Calculated properties

CuC₄N₂H₄Cl₂, isolated sheet by DFT-LDA -> EA 5.3 eV
CsAuF6 (R-3m), (11-20) surface, 8.1 Å film by HSE06 hybrid DFT -> EA 5.7 eV
Rb2SrSnTe4 (I-42m), (001) surface, 11.9 Å film by EV93 -> EA 3.7 eV
potassium zinc phosphide (KZn₄P₃) (R3̄m, #166), (112̄0) surface plane, 8.0 Å film by HSE06 hybrid DFT -> EA 2.8 eV
CaSnO3 (R-3), (11-20) surface, 11.0 Å film by optB86b-vdW -> EA 4.0 eV
lithium oxide (Li₂O) (P4₂/mnm, #136), (001) surface plane, 10.7 Å film by r2SCAN meta-GGA -> EA 1.5 eV
lanthanum lead iodide (La₂PbI₂) (P3̄m1, #164), isolated sheet, 2 layers by rVV10 -> EA 4.2 eV
RhPoBr (C2/m, #12), isolated sheet, 3 layers by BEEF-vdW -> EA 4.4 eV
AcOBr (P4/nmm, #129), (100) surface plane, 6.4 Å film by r2SCAN+D3(BJ)-ATM -> EA 1.4 eV
BiSrSe₂F (P4/nmm, #129), isolated sheet, 2 layers by r2SCAN+D3(BJ) -> EA 4.7 eV
ordered In₀.₅Al₀.₅Cl₃ (C2, #5), isolated sheet, 4 layers by HSE06+D3 -> EA 3.6 eV
scheelite LuLiF₄, (001) surface plane, 10.5 Å film by WC -> EA 1.8 eV
Li₂CN₂ (I4/mmm, #139), (100) surface plane, 7.3 Å film by r2SCAN meta-GGA -> EA 1.0 eV
cesium cobalt fluoride (CsCoF₃) (P6₃/mmc, #194), (112̄0) surface plane, 6.2 Å film by r2SCAN meta-GGA -> EA 2.7 eV
LaCO (C2/m), (010) surface, 4.0 Å film by DFT (PBEsol) -> EA 1.5 eV
ordered Mg₀.₆Hg₀.₄Se (I4̄m2, #119), (100) surface plane, 4.3 Å film by HISS -> EA 3.7 eV
Hf₃S₅Te (P31m, #157), isolated sheet, 2 layers by HSE06+D3 -> EA 4.8 eV
strontium platinum oxide (SrPtO₃) (R3̄, #148), (112̄0) surface plane, 8.3 Å film by r2SCAN meta-GGA -> EA 3.6 eV
ordered PbS₀.₅Te₀.₅ (C2/m, #12), (001) surface plane, 21.5 Å film by r2SCAN meta-GGA -> EA 3.5 eV
ordered Bi₂S₂.₅Se₀.₅ (C2/m, #12), (010) surface plane, 4.0 Å film by DFT-LDA -> EA 4.4 eV
CoC₄N₂H₄Cl₂ (Cmmm, #65), isolated sheet, 2 layers by rVV10 (remark: doubtful) -> EA 4.3 eV
strontium phosphide (SrP₂) (P2₁/c, #14), (001) surface plane, 5.9 Å film by r2SCAN meta-GGA -> EA 3.2 eV
Zn₂HgS₂Te (Imm2, #44), (100) surface plane, 8.0 Å film by SG4 -> EA 3.8 eV
AuCoF6 (P-1), sheet, 3 layers by HSE12 -> EA 7.7 eV
technetium phosphide (TcP₃) (Pnma, #62), (010) surface plane, 4.6 Å film by HSE06 hybrid DFT -> EA 4.0 eV
trirutile Bi₂MgO₆, (001) surface plane, 9.8 Å film by MVS -> EA 6.0 eV
strontium zirconium oxide (Sr₂ZrO₄) (Pbam, #55), (010) surface plane, 15.3 Å film by DFT (PBEsol) -> EA 1.3 eV
MgCN₂, (112̄0)-oriented slab, about 8 Å thick by EV93 -> EA 1.7 eV
La₂GeS₅ (Pbam, #55), (100) surface plane, 7.7 Å film by HSE06 hybrid DFT -> EA 5.3 eV
Sn₄HfS₉Se, Se_S× (site 3 of 9) in a sheet, 30-atom cell by r2SCAN meta-GGA -> EA 5.6 eV
CaGeSeO₆ (P312, #149), (112̄0) surface plane, 9.8 Å film by r2SCAN+D3(BJ) -> EA 4.8 eV
ordered Cd₀.₈Zn₀.₂S₀.₈Te₀.₂ (I4̄m2, #119), (100) surface plane, 4.1 Å film by HSE06 hybrid DFT -> EA 3.4 eV